Calculated properties

ZnSn2GeO4 (Cm), at 2 gigapascals by rev-vdW-DF2 (remark: doubtful) => harmonic mean of the directional hole effective masses 2.138 m_0
Zn2SiGeSb4 (Pc) by MS2 (remark: doubtful: the gap is so narrow that the bands may be inverted) => harmonic mean of the directional hole effective masses 0.097 m_0
GaAl3As3Sb (R3m) by DFT-r2SCAN => harmonic mean of the directional hole effective masses 0.250 m_0, isotropic shear modulus μ (Hill approximation) 41.16 GPa, E_VRH 102.8 GPa, elastic stiffness c11 129.8 GPa, elastic stiffness c12 39.70 GPa
lanthanum scandium oxide (C2/m), at 12 gigapascals by DFT-PBE (remark: doubtful) => harmonic mean of the directional hole effective masses 2.442 m_0
Mg4HfSnSi2N8 (P1) by revTPSS (remark: doubtful) => harmonic mean of the directional hole effective masses 2.494 m_0
zinc difluoride (P6222) by GLLB-SC => harmonic mean of the directional hole effective masses 2.560 m_0
Hf2ZrSiO8 (I-4m2), at the lattice parameters of Hf2TiSiO8 by LAK => harmonic mean of the directional hole effective masses 3.159 m_0
Mg6S5Te (P3m1) by revPBE => harmonic mean of the directional hole effective masses 0.489 m_0
Sn2Ge2SSe3 (Pm), biaxially strained by +1.5% in the (001) plane by r2SCAN+rVV10 => harmonic mean of the directional hole effective masses 0.769 m_0, ΔE vs. the undeformed cell 2.774 meV atom⁻¹, avg. in-plane stress (+ = tension) 1.150 GPa
ScInN2 (R-3m) by DFT (LDA) => harmonic mean of the directional hole effective masses 0.398 m_0
CdZnTe2 (P3m1), -3% uniaxial deformation along [11-20] by DFT-PBE => harmonic mean of the directional hole effective masses 0.172 m_0, ΔE vs. the undeformed cell 4.507 meV atom⁻¹, σ (uniaxial, tension positive) -1.413 GPa
Sc2GaN3 (C2/m), -1% uniaxial deformation along [100] by DFT-PBE => harmonic mean of the directional hole effective masses 0.569 m_0, ΔE vs. the undeformed cell 1.271 meV atom⁻¹, σ (uniaxial, tension positive) -3.549 GPa